Calculated properties

r²SCAN with half a core hole gives an O atom (neighbours Ga at 2.04 Å (which has 5 O), In at 2.13 Å (5 O), Ga at 2.17 Å (5 O), In at 2.18 Å (5 O)) in amorphous In-Ga-Zn-O (In:Ga:Zn = 2:3:1) (defect-free, quenched sample 6, rearranged to a lower form, 1 eV broadening, energy scale calibrated to ZnO's measured peak) (remark: not checked against measurements; a learned potential made the glass) an O K-edge XAS peak cross-section (1st of 2 peaks) of 1.09 Mb and an O K-edge XAS peak cross-section (peak 2 of 2) of 0.86 Mb.